DFT results

m-hafnia, F_O-Al_Hf, charge +1, spin 1/2, on the O site with 3 Hf at a mean 2.08 Å, about C1 symmetry, nucleus: Hf with 6 O at 2.02 to 2.23 Å and 1 F at 2.21 Å, 2.19 Å from the atom with the most spin by PBEsol on HSE06 geometries (remark: a lower, rearranged state exists) => net unpaired spin inside the atomic Voronoi polyhedron -0.003 electrons
bare W(110) surface, inhibitor layer of FC6H4NH2 (bound by FC6H4NH2 → C6H5NF* + ½ H2), 1.48 nm² supercell by optB88-vdW//r2SCAN+rVV10 (remark: r2SCAN+rVV10 missed its lab check on layers' densities and losses) => mean reaction energy of the molecules added between 0 and 0.7 per nm² -2.44 eV, mean reaction energy of the molecules added between 0.7 and 1.3 per nm² -2.70 eV, mean reaction energy of the molecules added between 1.3 and 2 per nm² -1.55 eV, mean reaction energy of the molecules added between 2 and 2.7 per nm² -1.94 eV, mean reaction energy of the molecules added between 2.7 and 3.4 per nm² -0.40 eV
electron-induced loss of a singly charged chlorine cation from gas-phase MoOClI leaving neutral MoOI and 2 free electrons by PBE0-D3(BJ)//ωB97X-D3(BJ) (remark: not checked against measurements) => 0 K thermochemical threshold energy 17.39 eV
hydroxylated bixbyite In2O3(111), with 3.4 bridging OH per nm², Hf atom (in Cl3Hf; bonded to 3 Cl, and to 2 O of the surface) of the adsorbed product of the step O-H* + HfCl4 → O-HfCl3* + HCl, coverage 0.56 per nm² by r2SCAN ΔSCF on r2SCAN+rVV10 geometries (remark: not checked against measurements; the product may have lower forms; less sure for a transition metal in a compound) => Hf 4f7/2 binding energy shift relative to Hf bonded to 4 Cl in gas-phase HfCl₄ -3.04 eV, initial-state component of the Hf 4f7/2 binding energy shift with respect to Hf coordinated by 4 Cl atoms in gaseous HfCl₄ -2.01 eV, screening term in ΔEB(Hf 4f7/2) relative to Hf bound to 4 Cl in HfCl₄(g) -1.03 eV
one added water molecule (whole or as two hydroxyls) in amorphous Ga-Zn oxide (Ga:Zn = 1:5), at a site beside a void where it rests at charge 0 as two hydroxyls, with O bonded to Ga at 1.90 Å, Zn at 2.01 Å, Zn at 2.10 Å, and O bonded to Zn at 1.95 Å, Zn at 2.06 Å, Fermi level at the conduction band minimum, against water vapour by HISS (remark: a learned potential made the glass; not checked against measurements, and a related check on crystals missed; without dispersion; one site in one model) => energy required to form the defect in charge state 0 -1.38 eV
w-Al₀.₆₇Sc₀.₃₃N:B with B at 16.7% of cation sites, (0001) film, εxx = εyy = +3%, single SQS cell (Al₂₄Sc₁₆B₈N₄₈) by r2SCAN (remark: the same calculation in r2SCAN+rVV10 missed its lab check) => thickness-mode electromechanical coupling coefficient kt² 25.9 %
gas-phase dissociation W(CO)5(NCMe)⁺ → W(CO)4(NCMe) + CO⁺, NCMe: acetonitrile by ωB97M-V//ωB97X-D3(BJ) (remark: not checked against measurements; far from the other functionals) => reaction energy for dissociation at 0 K 9.01 eV
tetragonal Au₃Cd₅ (I4/mcm, No. 140), r²SCAN geometry by HSE06 + Boltzmann transport with a constant relaxation time (remark: the same calculation in r2SCAN missed its lab check on Hall coefficients for a constant mean free path) => ordinary low-field Hall coefficient RH for B ∥ a at 295 K (negative for electrons) -4.27 ×10⁻¹⁰ m³/C, low-field ordinary Hall coeff. (295 K, B ∥ c, n-type negative) -8.43 ×10⁻¹⁰ m³/C, directional mean of the ordinary Hall coefficient for ωcτ ≪ 1 at 295 K (RH < 0 for electrons) -5.66 ×10⁻¹⁰ m³/C
gas-phase dissociative ionization e⁻ + RhCp(CO)(PMe3) → RhCp(CO) + PMe3⁺ + 2 e⁻ by B2GP-PLYP-D3(BJ)//ωB97X-D3(BJ) (remark: not checked against measurements; a ground state's spin is unsure) => 0 K thermochemical threshold energy 10.58 eV
amorphous In-Ga-Zn-O (In:Ga:Zn = 2:1:2), In atom (bonded to 5 O at 2.09 to 2.18 Å) (the lower in coupling of 2 such), quenched structure 3, no defects by r2SCAN (remark: such values missed their lab check, which had only other elements; a learned potential made the glass) => ¹¹⁵In quadrupolar coupling constant C_Q 171 MHz, quadrupolar asymmetry 0.78
zinc blende Al0.75Sc0.25N with Be on 12.5% of the cation sites and compensating vacancies on 4.17% of the N sites, stress-free, one quasi-random Al30Sc12Be6N46 cell by r2SCAN (remark: not checked against measurements) => lattice constant a 4.469 Å
amorphous TiO2 with 4.1 OH per nm², HfCl4 adsorbed on a full inhibitor layer of bis(dimethylamino)dimethylsilane (bound by SiMe2(NMe2)2 + H* → SiC4H12N* + C2H7N; 2.0 per nm²), less one molecule per cell,, 1.46 nm² cell by rev-vdW-DF2//r2SCAN+rVV10 (remark: not checked against measurements; includes a rearrangement of the surface; one patch of a glass that a learned potential made) => non-dissociative adsorption energy (negative if bound) -1.52 eV